Calculated properties

## wurtzite GaN (space group P63mc), S on N's site next to a vacancy of Ga, charge -2, Cs symmetry
HSE06 at r2SCAN's lattice results
mean distance from S to 3 Ga neighbours (for the defect's S): 2.249 Å